We ran LAK ΔSCF on r2SCAN geometries on a Hf atom (bonded to 5 O at 1.95 to 2.41 Å and 1 N at 2.19 Å; 3.2 Å from the defect's centre; 2.3 Å into the monoclinic HfO2(010) from the electrode's outer plane) at an O vacancy (4.2 Å into the monoclinic HfO2(010) from the electrode's outer plane) in a stack of TiN(001)/m-HfO$_{2}$(010)/TiN(001) stack (remark: atoms' shifts narrowly missed their lab check; one small model of the interface; the stack has a lower, rebuilt form; atoms move off their sites; a final state screened by an electron from the metal, up to 1 eV under the poorly screened one; the oxide's binding energies are probably too high) and found that its Hf 4f chemical shift with respect to HfF$_{4}$ vapour (solid's binding energy from the Fermi level, vapour's from the vacuum level) is -8.57 eV.

When a Hf atom (bonded to 4 O at 2.00 to 2.04 Å and 1 W at 3.18 Å; 2.5 Å into the amorphous HfO2 from the electrode's outer plane) in a stack of amorphous HfO$_{2}$ layer contacted on both sides by W(110) is calculated with PBEsol ΔSCF on r2SCAN geometries (remark: atoms' shifts narrowly missed their lab check; one small model of the interface; the stack has a lower, rebuilt form; a final state screened by an electron from the metal, up to 1 eV under the poorly screened one; the oxide's binding energies are probably too high), the Hf 4f chemical shift with respect to HfF$_{4}$ vapour (solid's binding energy from the Fermi level, vapour's from the vacuum level) is -9.26 eV.